Task: estimate the r²SCAN+SOC result for valence-band holes in orthorhombic Cu3 In4 N5 Sr8 (#71) (remark: The undoped crystal's own electrons and holes change the coefficient by 10 μV/K or more up to 10²⁰ per cm³ at 300 K, up to 10²¹ at 600 K and up to 10²¹ at 900 K, and the second set's often at heavier doping and lower temperature too. Those values, of which some even have their sign reversed, hang on the overlap, and on giving electrons and holes the same relaxation time. r2SCAN can close a real gap).
Answer: 900 K Seebeck coefficient when doped to 1e+18 carriers per cubic centimeter 8 μV K⁻¹, 900 K Seebeck coefficient when doped to 1e+19 carriers per cubic centimeter 8 μV K⁻¹ and 900 K Seebeck coefficient when doped to 1e+20 carriers per cubic centimeter 9 μV K⁻¹

Task: estimate the HSE06+SOC result for mobile electrons in monoclinic Cl6 K2 Sn1 (#14).
Answer: 900 K Seebeck coefficient when doped to 1e+21 carriers per cubic centimeter -58 μV K⁻¹

Task: estimate the HSE06+SOC result for valence-band holes in tetragonal Ag2 Cu1 S4 Sb1 (#121).
Answer: 900 K Seebeck coefficient when doped to 1e+18 carriers per cubic centimeter 68 μV K⁻¹, 900 K Seebeck coefficient when doped to 1e+19 carriers per cubic centimeter 488 μV K⁻¹, 900 K Seebeck coefficient when doped to 1e+20 carriers per cubic centimeter 318 μV K⁻¹ and 900 K Seebeck coefficient when doped to 1e+21 carriers per cubic centimeter 152 μV K⁻¹

Task: estimate the HSE06+SOC result for valence-band holes in rhombohedral Ag1 Bi1 O8 S2 (#148).
Answer: 900 K Seebeck coefficient when doped to 1e+18 carriers per cubic centimeter 820 μV K⁻¹, 900 K Seebeck coefficient when doped to 1e+19 carriers per cubic centimeter 622 μV K⁻¹, 900 K Seebeck coefficient when doped to 1e+20 carriers per cubic centimeter 423 μV K⁻¹ and 900 K Seebeck coefficient when doped to 1e+21 carriers per cubic centimeter 223 μV K⁻¹

Q: What does r²SCAN+SOC give for mobile electrons in tetragonal As1 B2 Ir5 Mg2 (#127) (remark: The undoped crystal's own electrons and holes change the coefficient by 10 μV/K or more up to 10²¹ per cm³ at 300 K, up to 10²¹ at 600 K and up to 10²¹ at 900 K, and the second set's often at heavier doping and lower temperature too. Those values hang on the overlap, and on giving electrons and holes the same relaxation time. r2SCAN can close a real gap)?
A: The 900 K Seebeck coefficient when doped to 1e+18 carriers per cubic centimeter is -5 μV K⁻¹ and the 900 K Seebeck coefficient when doped to 1e+19 carriers per cubic centimeter is -5 μV K⁻¹.

Q: What does r²SCAN+SOC give for valence-band holes in 4H-SnSe<sub>2</sub> (remark: The undoped crystal's own electrons and holes change the coefficient by 10 μV/K or more up to 10¹⁸ per cm³ at 600 K and up to 10¹⁹ at 900 K, and the second set's often at heavier doping and lower temperature too. Those values, of which some even have their sign reversed, hang on the gap, and on giving electrons and holes the same relaxation time. r2SCAN usually makes a gap too narrow. HSE06 gives these bands a gap of 1.03 eV)?
A: The 900 K Seebeck coefficient when doped to 1e+19 carriers per cubic centimeter is 176 μV K⁻¹.

Q: What does HSE06+SOC give for electrons in La2Be2GeO7 (P-421m)?
A: The 900 K Seebeck coefficient when doped to 1e+18 carriers per cubic centimeter is -557 μV K⁻¹, the 900 K Seebeck coefficient when doped to 1e+19 carriers per cubic centimeter is -360 μV K⁻¹, the 900 K Seebeck coefficient when doped to 1e+20 carriers per cubic centimeter is -176 μV K⁻¹ and the 900 K Seebeck coefficient when doped to 1e+21 carriers per cubic centimeter is -51 μV K⁻¹.

Q: What does r²SCAN+SOC give for mobile electrons in trigonal Ag2 O4 Sc1 Y1 (#164)?
A: The 900 K Seebeck coefficient when doped to 1e+21 carriers per cubic centimeter is -88 μV K⁻¹.

Q: What does HSE06+SOC give for mobile electrons in full-Heusler Fe<sub>2</sub>NbAl?
A: The 900 K Seebeck coefficient when doped to 1e+18 carriers per cubic centimeter is -554 μV K⁻¹, the 900 K Seebeck coefficient when doped to 1e+19 carriers per cubic centimeter is -362 μV K⁻¹, the 900 K Seebeck coefficient when doped to 1e+20 carriers per cubic centimeter is -180 μV K⁻¹ and the 900 K Seebeck coefficient when doped to 1e+21 carriers per cubic centimeter is -68 μV K⁻¹.

Task: estimate the HSE06+SOC result for mobile electrons in orthorhombic Sc1 Se3 Sn1 (#36).
Answer: 900 K Seebeck coefficient when doped to 1e+20 carriers per cubic centimeter 5 μV K⁻¹

Task: estimate the r²SCAN+SOC result for valence-band holes in monoclinic Pt1 Se7 Ta2 (#12) (remark: The undoped crystal's own electrons and holes change the coefficient by 10 μV/K or more up to 10²⁰ per cm³ at 300 K, up to 10²¹ at 600 K and up to 10²¹ at 900 K, and the second set's often at heavier doping and lower temperature too. Those values, of which some even have their sign reversed, hang on the overlap, and on giving electrons and holes the same relaxation time. r2SCAN can close a real gap).
Answer: 900 K Seebeck coefficient when doped to 1e+20 carriers per cubic centimeter -6 μV K⁻¹

Task: estimate the HSE06+SOC result for mobile electrons in hexagonal antiperovskite Ba<sub>3</sub>BiN.
Answer: 900 K Seebeck coefficient when doped to 1e+18 carriers per cubic centimeter -621 μV K⁻¹, 900 K Seebeck coefficient when doped to 1e+19 carriers per cubic centimeter -456 μV K⁻¹, 900 K Seebeck coefficient when doped to 1e+20 carriers per cubic centimeter -271 μV K⁻¹ and 900 K Seebeck coefficient when doped to 1e+21 carriers per cubic centimeter -134 μV K⁻¹

Task: estimate the HSE06+SOC result for mobile electrons in orthorhombic K2 P3 (#69).
Answer: 900 K Seebeck coefficient when doped to 1e+18 carriers per cubic centimeter -696 μV K⁻¹, 900 K Seebeck coefficient when doped to 1e+19 carriers per cubic centimeter -504 μV K⁻¹, 900 K Seebeck coefficient when doped to 1e+20 carriers per cubic centimeter -316 μV K⁻¹ and 900 K Seebeck coefficient when doped to 1e+21 carriers per cubic centimeter -175 μV K⁻¹

Task: estimate the r²SCAN+SOC result for mobile electrons in orthorhombic Ni1 P2 Ta1 (#62) (remark: The undoped crystal's own electrons and holes change the coefficient by 10 μV/K or more up to 10²¹ per cm³ at 300 K, up to 10²¹ at 600 K and up to 10²¹ at 900 K, and the second set's often at heavier doping and lower temperature too. Those values, of which some even have their sign reversed, hang on the overlap, and on giving electrons and holes the same relaxation time. r2SCAN can close a real gap).
Answer: 900 K Seebeck coefficient when doped to 1e+18 carriers per cubic centimeter 5 μV K⁻¹ and 900 K Seebeck coefficient when doped to 1e+19 carriers per cubic centimeter 5 μV K⁻¹

Q: What does HSE06+SOC give for valence-band holes in orthorhombic B4 Mg1 Os3 (#63)?
A: The 900 K Seebeck coefficient when doped to 1e+18 carriers per cubic centimeter is -2 μV K⁻¹, the 900 K Seebeck coefficient when doped to 1e+19 carriers per cubic centimeter is -2 μV K⁻¹, the 900 K Seebeck coefficient when doped to 1e+20 carriers per cubic centimeter is -3 μV K⁻¹ and the 900 K Seebeck coefficient when doped to 1e+21 carriers per cubic centimeter is -8 μV K⁻¹.

Task: estimate the HSE06+SOC result for holes in Na2S2O8 (P-1) (remark: The holes are so heavy that they may hop rather than move in bands, which the calculation assumes).
Answer: 900 K Seebeck coefficient when doped to 1e+18 carriers per cubic centimeter 868 μV K⁻¹, 900 K Seebeck coefficient when doped to 1e+19 carriers per cubic centimeter 669 μV K⁻¹, 900 K Seebeck coefficient when doped to 1e+20 carriers per cubic centimeter 471 μV K⁻¹ and 900 K Seebeck coefficient when doped to 1e+21 carriers per cubic centimeter 272 μV K⁻¹

Task: estimate the HSE06 result for valence-band holes in SrGa<sub>12</sub>O<sub>19</sub> magnetoplumbite.
Answer: 900 K Seebeck coefficient when doped to 1e+18 carriers per cubic centimeter 785 μV K⁻¹, 900 K Seebeck coefficient when doped to 1e+19 carriers per cubic centimeter 587 μV K⁻¹, 900 K Seebeck coefficient when doped to 1e+20 carriers per cubic centimeter 389 μV K⁻¹ and 900 K Seebeck coefficient when doped to 1e+21 carriers per cubic centimeter 193 μV K⁻¹

Q: What does HSE06+SOC give for mobile electrons in rhombohedral Bi2 Ge3 Te6 (#166)?
A: The 900 K Seebeck coefficient when doped to 1e+18 carriers per cubic centimeter is 109 μV K⁻¹ and the 900 K Seebeck coefficient when doped to 1e+19 carriers per cubic centimeter is 58 μV K⁻¹.

Q: What does HSE06+SOC give for holes in K2PtTe2 (Immm)?
A: The 900 K Seebeck coefficient when doped to 1e+18 carriers per cubic centimeter is 694 μV K⁻¹, the 900 K Seebeck coefficient when doped to 1e+19 carriers per cubic centimeter is 502 μV K⁻¹, the 900 K Seebeck coefficient when doped to 1e+20 carriers per cubic centimeter is 307 μV K⁻¹ and the 900 K Seebeck coefficient when doped to 1e+21 carriers per cubic centimeter is 141 μV K⁻¹.

Q: What does HSE06+SOC give for valence-band holes in monoclinic Ge1 O6 Se2 (#14) (remark: The holes are so heavy that they may hop rather than move in bands, which the calculation assumes)?
A: The 900 K Seebeck coefficient when doped to 1e+18 carriers per cubic centimeter is 856 μV K⁻¹, the 900 K Seebeck coefficient when doped to 1e+19 carriers per cubic centimeter is 658 μV K⁻¹, the 900 K Seebeck coefficient when doped to 1e+20 carriers per cubic centimeter is 459 μV K⁻¹ and the 900 K Seebeck coefficient when doped to 1e+21 carriers per cubic centimeter is 261 μV K⁻¹.

Q: What does r²SCAN+SOC give for mobile electrons in tetragonal Ge1 Te1 Zr1 (#129) (remark: The undoped crystal's own electrons and holes change the coefficient by 10 μV/K or more up to 10²¹ per cm³ at 300 K, up to 10²¹ at 600 K and up to 10²¹ at 900 K, and the second set's often at heavier doping and lower temperature too. Those values, of which some even have their sign reversed, hang on the overlap, and on giving electrons and holes the same relaxation time. r2SCAN can close a real gap. HSE06 gives these bands no gap)?
A: The 900 K Seebeck coefficient when doped to 1e+18 carriers per cubic centimeter is 1 μV K⁻¹, the 900 K Seebeck coefficient when doped to 1e+19 carriers per cubic centimeter is 1 μV K⁻¹, the 900 K Seebeck coefficient when doped to 1e+20 carriers per cubic centimeter is 1 μV K⁻¹ and the 900 K Seebeck coefficient when doped to 1e+21 carriers per cubic centimeter is 3 μV K⁻¹.

Q: What does HSE06+SOC give for valence-band holes in cubic B6 Mg4 O12 S1 (#217)?
A: The 900 K Seebeck coefficient when doped to 1e+18 carriers per cubic centimeter is 828 μV K⁻¹, the 900 K Seebeck coefficient when doped to 1e+19 carriers per cubic centimeter is 630 μV K⁻¹, the 900 K Seebeck coefficient when doped to 1e+20 carriers per cubic centimeter is 431 μV K⁻¹ and the 900 K Seebeck coefficient when doped to 1e+21 carriers per cubic centimeter is 233 μV K⁻¹.

Task: estimate the r²SCAN+SOC result for mobile electrons in rhombohedral Sb2 Sn1 Te4 (#166) (remark: The undoped crystal's own electrons and holes change the coefficient by 10 μV/K or more up to 10¹⁸ per cm³ at 300 K, up to 10¹⁹ at 600 K and up to 10²⁰ at 900 K, and the second set's often at heavier doping and lower temperature too. Those values, of which some even have their sign reversed, hang on the gap, and on giving electrons and holes the same relaxation time. r2SCAN usually makes a gap too narrow. HSE06 gives these bands a gap of 0.12 eV).
Answer: 900 K Seebeck coefficient when doped to 1e+18 carriers per cubic centimeter 74 μV K⁻¹, 900 K Seebeck coefficient when doped to 1e+19 carriers per cubic centimeter 27 μV K⁻¹, 900 K Seebeck coefficient when doped to 1e+20 carriers per cubic centimeter -179 μV K⁻¹ and 900 K Seebeck coefficient when doped to 1e+21 carriers per cubic centimeter -142 μV K⁻¹

Task: estimate the r²SCAN+SOC result for valence-band holes in triclinic Cu4 Mo5 O17 (#2) (remark: The undoped crystal's own electrons and holes change the coefficient by 10 μV/K or more up to 10¹⁸ per cm³ at 600 K and up to 10²⁰ at 900 K, and the second set's often at heavier doping and lower temperature too. Those values, of which some even have their sign reversed, hang on the gap, and on giving electrons and holes the same relaxation time. r2SCAN usually makes a gap too narrow. HSE06 gives these bands a gap of 1.65 eV; The holes are so heavy that they may hop rather than move in bands, which the calculation assumes).
Answer: 900 K Seebeck coefficient when doped to 1e+18 carriers per cubic centimeter -194 μV K⁻¹